DD-PBE0 on HSE06 geometries predicts that Mn on Ga's site next to O on N's site in wurtzite GaN [P63mc] (charge +1, spin 2, about Cs symmetry, nucleus: Ga with 4 N at 1.94 to 1.98 Å, 3.24 Å from the atom with the most spin) has a nuclear quadrupole coupling constant (NQCC) of gallium-69 of 8.68 MHz and a site spin magnetisation (Voronoi-cell integration) of 0.007 electrons.
ωB97M-V//ωB97X-D3(BJ) predicts that the gas-phase dissociative ionization e⁻ + FeCpMe(CO)2 → FeCp(CO)2⁺ + CH3 + 2 e⁻ (remark: not checked against measurements) has a 0 K thermochemical threshold energy of 8.64 eV.